At the r2SCAN level, HgGa4P4Se (space group R3m) shows an elastic constant C11 of 144 GPa, an elastic constant C12 of 43.9 GPa, an elastic constant C13 of 40.7 GPa, an elastic constant C33 of 176 GPa, an elastic constant C44 of 35.3 GPa and an elastic constant C14 of -12.0 GPa.

According to r2SCAN+U, triclinic AgMnPO4 (silver manganese phosphate) (space group P-1, #2) has an elastic constant C11 of 90.7 GPa, an elastic constant C12 of 64.8 GPa, an elastic constant C13 of 60.5 GPa, an elastic constant C22 of 213 GPa, an elastic constant C23 of 103 GPa and an elastic constant C33 of 162 GPa.

At the r2SCAN level, orthorhombic GdRhIn2 (space group Cmcm, #63) shows an elastic constant C44 of 47.2 GPa, an elastic constant C55 of 70.6 GPa and an elastic constant C66 of 21.5 GPa.

According to r2SCAN, Zr6RhP2 (space group P-62m) has an elastic constant C11 of 219 GPa, an elastic constant C12 of 84.4 GPa, an elastic constant C13 of 107 GPa, an elastic constant C33 of 194 GPa and an elastic constant C44 of 79.8 GPa.

According to r2SCAN, monoclinic Ag3In2Sn2 (space group C2/m, #12) has an elastic constant C11 of 90.4 GPa, an elastic constant C12 of 56.3 GPa, an elastic constant C13 of 51.9 GPa, an elastic constant C22 of 74.0 GPa, an elastic constant C23 of 54.5 GPa and an elastic constant C33 of 65.5 GPa.

According to r2SCAN, monoclinic Fe2Ni5 (space group C2/c, #15) has an elastic constant C44 of 65.4 GPa, an elastic constant C55 of 107 GPa, an elastic constant C66 of 75.6 GPa, an elastic constant C15 of 24.0 GPa, an elastic constant C25 of -18.5 GPa and an elastic constant C35 of 14.2 GPa.

At the r2SCAN level, triclinic LiZnBO3 (space group P-1, #2) shows an elastic constant C45 of -3.2 GPa, an elastic constant C46 of -6.0 GPa and an elastic constant C56 of 10.5 GPa.

At the r2SCAN level, orthorhombic Ca3Pd4Sb4 (space group Immm, #71) shows an elastic constant C44 of 31.7 GPa, an elastic constant C55 of 30.2 GPa and an elastic constant C66 of 41.7 GPa.